{"compound": "bare rutile TiO2(110)", "system": "ordered monolayer of the carboxylic acid C3H6O2 (R-COOH → RCOO* + H*, R = ethyl, H* on a surface anion), 3.49 molecules per nm², 2 per cell", "method": "r2SCAN+rVV10 on rev-vdW-DF2 geometries", "remark": "this kind of calculation missed its lab check; sensitive to the slab's thickness; such changes were mostly too negative; protons moved, so the layer isn't quite the equation's product", "work function shift relative to the uncoated surface, from the vacuum potential step in the absence of band bending [eV]": -1.94}